Calculated properties

## Au1 Hf1 Zn2 [Immm, orthorhombic]
PET-OMat-S (machine-learned potential) results
Γ-point frequency of the computational cell's topmost phonon branch: 191.5 cm-1

## NiSiS3 [C2/m]
r²SCAN+rVV10 results
cell volume per atom: 20 Å³/atom

## Au1 Ca1 Sr1 Zn1 [Amm2, orthorhombic]
LDA results
cell volume per atom: 26 Å³/atom

## Al3 In4 P2 Sb5 [R3m, rhombohedral], in the unit cell of In<sub>4</sub>Al<sub>3</sub>As<sub>2</sub>Sb<sub>5</sub>
r2SCAN results
average nearest-neighbor distance ⟨d<sub>NN</sub>⟩: 2.652 angstrom
average P-site bond length (4 nearest neighbors): 2.609 angstrom

## Cu1 In2 O4 [P4/ncc, tetragonal], in the unit cell of Bi<sub>2</sub>CuO<sub>4</sub>
r2SCAN results
maximum spin magnetic moment on a single atom: 0.630 μB

## Mg2HgO3 [Cmcm]
r2SCAN results
cell volume per atom: 11 Å³/atom

## Cl1 Cu1 S2 [C222<sub>1</sub>, orthorhombic]
LDA results
calculated energy band gap: 0.5 eV

## Ag2MgI4 [P-42m]
DD-PBE0 results
calculated lowest direct band-gap energy E<sub>dir</sub>: 4.066 eV

## Mo1 O4 Ta1 [P-42<sub>1</sub>m, tetragonal]
CHGNet 0.3.0 (machine-learned potential) results
remark: doubtful: it relaxed to a cell whose proportions differ from the given one's by over 8%
bulk modulus: 175 GPa

## Hf1 O8 Si2 Th1 [I-4m2, tetragonal]
HSE06+BSE results
remark: doubtful
exciton binding energy (lowest direct state): 1.026 eV
lowest bright exciton energy: 5.755 eV
real part of the complex refractive index at 589 nm with excitonic effects: 1.981

## C1 Ga2 S1 [I-42d, tetragonal]
r2SCAN results
total (electronic + ionic) dielectric constant: 12

## ordered Cs<sub>0.5</sub>K<sub>0.5</sub>MgSb<sub>0.25</sub>As<sub>0.75</sub> [I4mm, tetragonal]
PET-OMat-S (machine-learned potential) results
E<sub>form</sub>: -0.6 eV per atom